Calculations on Se2SnZn (P3m1) with r2SCAN+rVV10 yield an average volume per atom of 28 Å3/atom.
With GGA-PBEsol, we obtain for Ba2CaRuSe6 (I4/m) an average volume per atom of 27 Å3/atom.
With r2SCAN+rVV10, we obtain for ClISr (C2/m) an average volume per atom of 36 Å3/atom.
Calculations on C5STi6 (C2/m) (at p = 9 GPa) with CHGNet 0.3.0 (machine-learned potential) yield an average volume per atom of 11 Å3/atom.
With GGA-PBEsol, we obtain for NiP2Si (R3m) an average volume per atom of 17 Å3/atom.
Calculations on Rh2ScTe2Yb (P-4m2) with PET-OMat-S (machine-learned potential) yield an average volume per atom of 22 Å3/atom.
Calculations on Pd8Sn2Bi (C2/m) (+1.6% uniaxial strain along [100]) with r²SCAN yield an average volume per atom of 17 Å3/atom.
With r²SCAN, we obtain for Hf2FeIr2CoGa2 (P-4m2) (remark: doubtful) an average volume per atom of 15 Å3/atom.